Computed values

Formula & Symmetry & System & Theory & Calculated bandgap [eV] & experimental value \\
\hline
1T-PtSe$_{2}$ & P$\bar{3}$m1, no. 164 & 2D form, 1 layer thick & optB88-vdW & 1.3 & PtSe2 (1T, P-3m1): band gap = 1.79 eV (monolayer, scanning tunneling spectroscopy) \\